Computed values

With HSE06 on r2SCAN geometries, we obtain for a Zn atom (bonded to 5 O; 3.91 Å from the defect) at interstitial H (charge -1; as H on metal; nearest metals Zn at 1.6 Å, In at 1.9 Å, Zn at 2.6 Å, Ga at 3.0 Å and In at 3.3 Å) in amorphous InGaZnO4 (remark: such values missed their lab check; a learned potential made the glass; usually not the lowest form at this charge) a ⁶⁷Zn C_Q of 23.5 MHz.